r2SCAN+U gives MnO₅S [#62] a Bader partial charge averaged over Mn sites of 2.10 e, a Bader partial charge averaged over S sites of 4.11 e and a Bader partial charge averaged over O sites of -1.24 e.

DFT-HSE06 gives CuNpSe₃Tl [#63] a calculated band-gap energy of 1.42 eV.

DFT-r2SCAN predicts that YAu4ZnAl2 [R-3m] has an atomic volume of 18.2 Å³ per atom.

DFT-r2SCAN gives RhPdPtSn [Pmmm] a spectral reflectance R(λ) at 450 nm of 57 %, a spectral reflectance R(λ) at 550 nm of 60 %, a spectral reflectance R(λ) at 633 nm of 62 % and a spectral reflectance R(λ) at 650 nm of 62 %.